First-principles data

According to r2SCAN, a Ga atom (neighbours O at 1.84, 1.87 and 1.89 Å; H at 1.60 Å; nearest metal Zn at 2.72 Å; 1.6 Å from the defect) at interstitial H (charge -1; as H on metal; nearest metals Ga at 1.6 Å, Zn at 1.8 Å, Zn at 2.9 Å, Ga at 3.1 Å and Zn at 3.5 Å) in amorphous InGaZnO4 (remark: not checked against measurements; a learned potential made the glass; usually not the lowest form at this charge; includes a lasting rearrangement of the glass; without the cell's charged background, about 0.2 eV higher per unit of positive charge; with the core hole its sign may differ) has an initial-state Ga 1s binding-energy shift (relative to its element's mean in the defect-free film) of 0.29 eV and an initial-state Ga 1s binding-energy shift (relative to the same atom without the defect) of 0.34 eV. According to PBEsol + non-self-consistent spin-orbit coupling on rescaled r2SCAN geometries, a free-standing 2.24 nm thick (110) film of W [Im-3m] (10 atomic layers, 300 K, current along [1-1-1]) (remark: not checked against measurements) has a ballistic conductance per width of 27.7 G₀/nm, a ballistic conductance per cross-sectional area of 0.960 ×10¹⁵ S/m², a ratio to the bulk's ballistic conductance per area of 1.10 and a ratio to the bulk's conductivity (at the same constant relaxation time) of 0.920.